{"formula": "low-density amorphous InGaZnO4 (5.53 g/cm³)", "case": "H atom (neighbours Ga at 1.62 Å (which has 4 O), Zn at 2.02 Å (4 O); nearest O at 2.44 and 2.46 Å) at interstitial H (charge -1; as H on metal; nearest metals Ga at 1.6 Å, Zn at 2.0 Å, Ga at 2.6 Å, Zn at 3.1 Å and In at 3.2 Å)", "xc": "HSE06 on r2SCAN geometries", "remark": "such values missed their lab check, which had only other elements; a learned potential made the glass; usually not the lowest form at this charge", "nuclear quadrupole coupling constant C_Q of ²H [MHz]": 0.054, "η (EFG)": 0.46}